Calculated properties

[r2SCAN+U+rVV10] MnMgI4 [R-3m, rhombohedral]: electron DOS effective mass = 2.8 mₑ, CB effective density of states at room temperature = 1.2e+20 per cm³, energy of the next same-spin conduction band above the lowest conduction band = 0.70 eV, energy offset to the CBM of the other spin channel = 0.40 eV, hole mass = 1.9 mₑ, hole DOS mass m_dh = 3.0 mₑ